Computed values

crystal	symmetry	functional	result
Th2Au3Zn	Imm2	DFT-r2SCAN	average volume per atom 22.3 Å3/atom
Cu2AgAu2Ga2	C2/m	DFT-r2SCAN	electric field gradient (EFG) V_zz at gallium nuclei -1.86 ×10²¹ V/m²; asymmetry parameter of the electric field gradient at Ga 0.49; absolute value of eQV_zz/h at the gallium nucleus 7.70 MHz; max. NQR freq. (Ga) 4.00 MHz